DFT results

At the MEAM (force field) level, PtCu3 in Pm-3m (-1.2% biaxial strain in the (001) plane) shows a lowest optical phonon at the zone centre (negative if imaginary) of 104.4 cm⁻¹.

At the PBEsol on HSE06 bands+SOC level, tetragonal zinc oxide (ZnO) in P42/mnm, #136 (+0.8% uniaxial deformation along [001]) shows an electron mobility at 300 K (mean over directions) of 373.8 cm²/(V s), an electron mobility at 300 K (along the stress) of 433.0 cm²/(V s) and an electron mobility at 300 K (across the stress, on average) of 344.1 cm²/(V s). In the lab, unstrained ZnO (zincite, P63mc) shows an electron mobility of 200 cm²/(V s) (lattice mobility).